Computed values

With rSCAN, we obtain for delta′-niobium(III) nitride (P63/mmc) (remark: doubtful: it includes the strain energy of another functional's geometry) a total energy with respect to the I41md structure of 165.8 meV per atom.
With DFT (LDA), we obtain for NbP (niobium monophosphide) (P-6m2) (remark: doubtful: it includes the strain energy of another functional's geometry) a total energy with respect to the I41md structure of 10.48 meV per atom.